Simulation summary

Ta3NbO10 (Pm)
functional: GGA-PBEsol
formation enthalpy: -2.83 eV/atom

TaTi3N4 (P-3m1)
functional: GGA-PBE
V/N: 10.2 Å³ per atom